Calculated properties

Q: What does r2SCAN give for the (0001) surface of NdCu4Be (P-6m2)?
A: The surface energy is 1.46 J/m2.